ZrCp(NMe2)3 adsorbed on amorphous SiO2 with 4.1 OH per nm², intact molecule, surface coverage 0.69 nm^-2 by HSE06-D3//r2SCAN+rVV10 (remark: the same calculation in r2SCAN+rVV10 missed its lab check; one small patch, and a learned potential made the glass; the surface is metastable, as it has a lower form; at best metastable, as a reacted form is lower in r2SCAN+rVV10) => adsorption energy (negative if bound) -1.39 eV
CoCp2 adsorbed on hydroxylated monoclinic HfO2(-111), with 2.3 terminal OH and 2.3 bridging OH per nm², intact molecule, surface coverage 0.76 nm^-2 by RPBE-D3//r2SCAN+rVV10 (remark: not checked against measurements) => adsorption energy (negative if bound) -0.82 eV
EtI adsorbed on Si(100)-(2×1), with one OH and one H on each dimer, and every OH on the same side of the row, intact molecule, surface coverage 0.85 nm^-2 by HSE06-D3//r2SCAN+rVV10 (remark: not checked against measurements) => adsorption energy (negative if bound) -0.53 eV